When t-phase ZrO₂ (space group P42/nmc) with 6.25 cation% Si (polar-phase (111) in-plane lattice, ε∥ = +2%, this phase in its lowest-energy epitaxial orientation, single quasirandom Zr₃₀Si₂O₆₄ supercell) is calculated with r²SCAN (remark: not checked against measurements; the tetragonal cell is distorted, and is tetragonal only on average), the shortest edge of the pseudocubic cell is 5.086 Å, the middle edge of the pseudocubic cell is 5.158 Å and the longest edge of the pseudocubic cell is 5.248 Å.